1. NiAs-type ScTe (space group P63/mmc): r²SCAN+SOC (remark: doubtful) mean Fermi speed 2.989 10⁵ m/s
2. Ga2Al (space group P4/mmm): SOGGA mean Fermi speed 10.89 10⁵ m/s, direction-averaged ωp 10.96 eV, in-plane Drude plasma frequency 10.85 eV, ħω_p,c 11.17 eV, (ρλ)_avg over directions 5.910 10⁻¹⁶ Ω m², basal-plane ρλ 5.951 10⁻¹⁶ Ω m²
3. Ba1 Mg3 (space group Pmmm): MS-PBEl (remark: doubtful) mean Fermi speed 4.381 10⁵ m/s
4. Ag3 Pt1 (space group Pm-3m), biaxial ε∥ = +2%, (111) plane: DFT-HSE06 (remark: doubtful) mean Fermi speed 11.20 10⁵ m/s
5. Ba2 Sc1 Sr1 (space group P4mm): DFT-PBEsol (remark: doubtful) mean Fermi speed 1.971 10⁵ m/s
6. AgGa2Ge (space group P4/mmm), on the lattice of MgGa2Ge: rVV10 (remark: doubtful) mean Fermi speed 11.03 10⁵ m/s
7. Au1 Rh1 Zn1 Zr1 (space group I-4m2): AM05 mean Fermi speed 1.896 10⁵ m/s
8. CuAg2Pd (space group I4/mmm): DFT-PBEsol (remark: doubtful) mean Fermi speed 9.803 10⁵ m/s